Calculated properties

formula, symmetry, case, theory, remark, result
"zinc-blende ZnS(110), with one H2S for each top Zn, a third of them split into SH and H", -, -, r2SCAN ΔSCF on r2SCAN+rVV10 geometries, "its lab check passed, but had no case like this; the surface is metastable, as it has a lower form", "core-level S 2p3/2 binding energy (interior line, about 6 Å deep, from the vacuum level, calibrated to one measured line) 166.37 eV"
a free-standing (10-10) film of 6 cation layers cut from wurtzite (P63mc) GaN, -, "2×1 cell, with 2 NH3 taken up on each face per 33 Å² cell", r2SCAN on r2SCAN+rVV10 geometries, not checked against measurements; sensitive to the arrangement of H, magnitude of the difference between its faces' vacuum levels 0.00 eV
O vacancy that has trapped two H in amorphous Ga–Zn oxide of composition Ga:Zn = 1:1, -, avg. over sites, HISS + transition-state theory with r2SCAN prefactors, a learned potential made the glass; not checked against measurements, "log10 of the lowest-barrier hop's rate per second (charge 0, H moves among the metals, at 100 °C) -1.4; log10 of the lowest-barrier hop's rate per second (charge 0, H moves among the metals, at 250 °C) 2.8; log10 of the lowest-barrier hop's rate per second (charge 0, H moves among the metals, at 400 °C) 5.2"
dissociative ionization of gaseous CFCl₂Br into CFClBr + Cl⁺ + 2 e⁻ by electron impact, -, -, PBE0-D3(BJ)//ωB97X-D3(BJ), -, thermochemical threshold energy at 0 K 16.06 eV
O-deficient orthorhombic Pca2_1 Hf₀.₅Zr₀.₅O₂ with uncompensated vacancies on 1.56% of the O sites, -, "stress-free, Hf₁₆Zr₁₆O₆₃ SQS supercell, one configuration", DFT-PBEsol, not checked against measurements, Hill bulk modulus 210 GPa; Hill shear modulus 107 GPa
elementary step MoCl₅* → MoCl₄* + Cl* on O-covered Mo(110) with 10.7 preadsorbed O atoms per nm², -, in-plane cell area 1.12 nm², harmonic transition-state theory on RPBE//rev-vdW-DF2, "it may split as it lands; a ligand has nearly left the adsorbed molecule; the layer has a lower arrangement that the search missed; the layer rearranges into a higher form than its reference, and a lower one may exist; further bonds break past the saddle", "log10 of the backward rate constant in s⁻¹ (300 °C, per site at unit coverages) -4.3"
loss of Cl⁻ from RuOCl₄ on gas-phase electron attachment to leave neutral RuOCl₃, -, -, ωB97M-V//ωB97X-D3(BJ), not checked against measurements, thermochemical threshold energy at 0 K -2.20 eV
P21/c HfO₂ with 6.25% of the cations replaced by Ti, -, "in-plane lattice fixed to the polar phase's (001) plane at 0% biaxial strain, most stable orientation of this phase, one Hf₃₀Ti₂O₆₄ special quasirandom structure", DFT (r2SCAN), not checked against measurements, shortest edge of the pseudocubic cell 5.011 Å; middle edge of the pseudocubic cell 5.242 Å; longest edge of the pseudocubic cell 5.259 Å
pair of neutral He and Nb atoms in vacuum, -, "most stable electronic state found, E = 0 for the dissociated atoms", scalar-relativistic MP2, not checked against measurements, interaction energy (1.3 Å apart) 4.953 eV; interaction energy (1.4 Å apart) 2.985 eV; interaction energy (1.5 Å apart) 1.761 eV; interaction energy (1.6 Å apart) 1.022 eV; interaction energy (1.8 Å apart) 0.349 eV; interaction energy (2 Å apart) 0.154 eV
bare (111)-oriented gold surface, -, "ordered monolayer of the thiol C2H6S (R-SH → RS* + ½ H2, R = ethyl), 3.92 molecules/nm², 2 per cell", optB88-vdW on rev-vdW-DF2 geometries, not checked against measurements; without the metal adatoms that real thiolates bind; without the herringbone reconstruction, "reaction energy per molecule (from the uncoated surface and the gas, negative if favourable) -0.67 eV"
pair of neutral Cd and Au atoms in vacuum, -, "lowest state identified, spin-unrestricted SCF", scalar-relativistic Hartree-Fock, unlike r2SCAN's, net number of unpaired spins (0.5 Å apart) 3; net number of unpaired spins (1.2 Å apart) 3
Σ35 (513)[11-2] symmetric tilt grain boundary in bcc Ta, -, -, DFT-PBEsol, not checked against measurements; may depend on the cell's size, work of separation 4.16 J/m²
Nb, Im-3m, "free-standing 2.35 nm thick (110) film, 10 atomic layers", RPBE on rescaled r2SCAN geometries, -, density of states at the Fermi level 1.49 states/(eV atom)
"amorphous multicomponent oxide with In, Ga and Zn cations in a mole ratio of 2:1:2", -, "Zn atom (neighbours O at 1.85, 1.91 and 2.10 Å; nearest metal Zn at 2.73 Å; 1.89 Å from the defect) at an O vacancy (charge +1; the missing O was bonded to 1 In and 3 Zn; nearest metals Zn at 1.6 Å, Zn at 1.9 Å, In at 2.5 Å, Zn at 3.2 Å and Zn at 3.5 Å)", HSE06 on r2SCAN geometries, a learned potential made the glass; this form is never the stable one in HSE06, net s spin on the atom (in its PAW sphere) 0.037 electrons; net p spin on the atom (in its PAW sphere) 0.042 electrons; net d spin on the atom (in its PAW sphere) 0.013 electrons
HfN, "Fm3̄m, No. 225", "randomly distributed substitutional Ti on Hf sites, defect-to-lattice-site ratio 12.0:100, corresponding to 24% of the hafnium positions", r2SCAN on PBEsol geometries, -, rough share of the projected density of states at the Fermi level (on Hf) 44 %; rough share of the projected density of states at the Fermi level (on N) 14 %; rough share of the projected density of states at the Fermi level (on Ti) 42 %
C₂H₆* → C₂H₅* + H* on Al/Sc-terminated Al₃Sc(111), -, -, harmonic transition-state theory on rev-vdW-DF2, this method missed its lab check on barriers, "log10 of the forward rate constant in s⁻¹ (200 °C) -0.1; log10 of the forward rate constant in s⁻¹ (300 °C) 2.0; log10 of the forward rate constant in s⁻¹ (400 °C) 3.6; log10 of the backward rate constant in s⁻¹ (300 °C, per site at unit coverages) 3.5; log10 of the reaction probability per collision from the gas (300 °C) -9.9"
"Zr(NMe2)4 adsorbed on a free monolayer of MoS2, with one top S in 16 missing", -, "undissociated, 0.72 molecules/nm²", RPBE-D3//r2SCAN+rVV10, "not checked against measurements; the gap nearly closes, so it's sensitive to the cell and method; a bond of the surface opens", adsorption energy (negative if bound) -0.97 eV
Ag substituting for one Si atom at a depth of 1.9 Å in Si-terminated TaSi₂(101̄2), -, -, r2SCAN+rVV10 on rescaled rev-vdW-DF2 geometries, the same calculation in rev-vdW-DF2 missed its lab check on pure metals, "substitution energy (Ag taken from solid Ag, Si returned to solid Si) 2.67 eV; segregation energy (from the like site 4.2 Å deep, negative if this site is favored) 0.16 eV"
reaction hfac* → CHC(CF3)O* + CF3CO* on Ir(211), -, hfac: hexafluoroacetylacetonate, r2SCAN+rVV10//rev-vdW-DF2, the same calculation in rev-vdW-DF2 missed its lab check, activation barrier from the adsorbed reactant 0.65 eV
CH₃F adsorbed on the bare (111) facet of Cu, -, "undissociated, 1.14 molecules/nm²", vdW-DF2, the same calculation in r2SCAN+rVV10 missed its lab check, adsorption energy (negative if bound) -0.20 eV
m-HfO₂, -, "hydrogen dopant on an oxygen site (H_O), 1×10²⁰ defects per cm³ on 3-coordinated O sites, each of charge +1, excluding phonon scattering by free carriers", r2SCAN + T-matrix and Boltzmann transport, this method missed its lab check on dopants that give free carriers; the host's anharmonic force constants fit less well than usual, mean phonon-defect scattering rate from the mass change alone (1.5 THz) 0.0082 ns⁻¹; mean phonon-defect scattering rate from the mass change alone (2 THz) 0.023 ns⁻¹; mean phonon-defect scattering rate from the mass change alone (3 THz) 0.10 ns⁻¹; mean phonon-defect scattering rate from the mass change alone (4 THz) 0.52 ns⁻¹; mean phonon-defect scattering rate from the mass change alone (6 THz) 6.9 ns⁻¹; mean phonon-defect scattering rate from the mass change alone (8 THz) 27 ns⁻¹
a-In-Zn-O (cation ratio In:Zn = 1:1), -, "O atom (neighbours Zn at 1.91 Å (which has 4 O), Zn at 1.97 Å (3 O), In at 2.18 Å (5 O), In at 2.48 Å (6 O); 3.02 Å from the defect) at interstitial H (charge -1; as H on metal; nearest metals Zn at 1.6 Å, Zn at 1.8 Å, In at 2.6 Å, In at 2.8 Å and Zn at 3.2 Å)", LAK ΔSCF on r2SCAN geometries, "not checked against measurements; a learned potential made the glass; usually not the lowest form at this charge; includes a lasting rearrangement of the glass; without the cell's charged background, about 0.2 eV higher per unit of positive charge", core-level O 1s binding-energy shift (relative to its element's mean in the defect-free film) 0.16 eV
"aqueous conversion of [LaF3(OH)(H2O)3]⁻ (distorted capped trigonal prismatic, singlet) to [LaF3(OH)]⁻ (tetrahedral, singlet)", -, balancing H2O in the liquid state, PBE0-D3(BJ)/SMD//B3LYP-D4 with no outer waters, not checked against measurements, standard Gibbs energy change at 25 °C -21.0 kJ/mol
pair of neutral Ge and Sb atoms in vacuum, -, "lowest-energy electronic solution found, head-on encounter, energy as ECM", scalar-relativistic ωB97M-V, not checked against measurements, distance of closest approach (at 1 eV) 1.879 Å; distance of closest approach (at 3 eV) 1.794 Å; distance of closest approach (at 10 eV) 1.622 Å; distance of closest approach (at 30 eV) 1.399 Å; distance of closest approach (at 100 eV) 1.127 Å; distance of closest approach (at 300 eV) 0.895 Å
the gas-phase reaction SnF(OH)3 → Sn(OH)3 + F, -, -, r2SCAN-D4//PBE0-D3(BJ), -, bond dissociation enthalpy at 298 K 459.9 kJ/mol
gaseous TaCl2(NMe2), -, name: dichloro(dimethylamido)tantalum, ωB97M-V//ωB97X-D3(BJ), a ground state's spin is unsure; spin-contaminated, ground-state spin multiplicity 1
amorphous In-Zn oxide (In:Zn = 1:5), -, "O atom (neighbours Zn at 1.96 Å (which has 4 O), Zn at 1.98 Å (4 O), Zn at 2.13 Å (4 O), In at 2.17 Å (5 O); 2.84 Å from the defect) at an O vacancy (charge 0; the missing O was bonded to 4 Zn; nearest metals Zn at 1.7 Å, Zn at 1.9 Å, Zn at 2.1 Å, Zn at 2.8 Å and Zn at 2.9 Å)", DFT (r2SCAN), not checked against measurements; a learned potential made the glass; it may ionize in a larger cell; with the core hole its sign may differ, initial-state O 1s binding-energy shift (relative to its element's mean in the defect-free film) 0.41 eV; initial-state O 1s binding-energy shift (relative to the same atom without the defect) 0.43 eV
Zn/W co-substituted wurtzite GaN with cation-site fractions of 25% Zn and 8.33% W, -, "cell and ions relaxed to zero stress, one Ga₃₂Zn₁₂W₄N₄₈ SQS cell, single ferroelectric domain", r2SCAN+rVV10, "this method missed its lab check; the gap is narrow, which makes responses unsure", "piezoelectric constant d33 3.2 pm/V; piezoelectric constant d31 -1.5 pm/V; piezoelectric constant d15 -3.1 pm/V; piezoelectric constant d33,f of a clamped film (along c) 2.34 pm/V"
gas-phase reaction BH2(NHMe) → BH + MeNH2, -, -, PBE0-D3(BJ), not checked against measurements; the saddle lies below the separated products, activation enthalpy at 298 K (one step) 440.9 kJ/mol; activation entropy at 298 K and 1 bar (one step) 3 J/(mol K)
gaseous Mo(CO)4(OH2), -, name: aquatetracarbonylmolybdenum, ωB97M-V//ωB97X-D3(BJ), -, C 2p share of the extra electron's orbital in the relaxed anion 42 %; Mo 4d share of the extra electron's orbital in the relaxed anion 24 %; O 2p share of the extra electron's orbital in the relaxed anion 17 %; C 2s share of the extra electron's orbital in the relaxed anion 4 %; share of the extra electron's orbital in the relaxed anion that lies outside the free atoms' occupied shells 8 %; root-mean-square radius of the extra electron's orbital in the relaxed anion 2.2 Å
β-Si₃N₄(0001) with surface densities of 6.0 NH₂/nm² and 6.0 NH/nm², -, "etch step (*N)2(*NH)SiF + CH2F2(g) → (*N)2SiF2 + *NH(CH2F) (CH2F2 breaking the Si-N back bond (to *NH)), surface area of 1.50 nm² per cell", r2SCAN+rVV10, this method missed its lab check on barriers, activation barrier (from the adsorbed state) 3.84 eV; transition-state energy (relative to the separated reactants) 3.54 eV; overall barrier (largest rise from any state to a later one) 3.84 eV
hydroxylated low-cristobalite SiO₂(101) with 4.9 non-geminal silanols per nm², -, "etch step (*O)2SiF2 + HF(g) → (*O)SiF3 + *OH (HF breaking the Si-O back bond; once the site has reacted with 1 HF), surface area of 1.63 nm² per cell", ωB97M-V//r2SCAN+rVV10, not checked against measurements, "adsorption energy before reaction (negative if bound) -0.58 eV; reaction energy (from the separated reactants to the product) -0.24 eV; reaction energy (from the separated reactants to the product, at the best site found) -0.43 eV"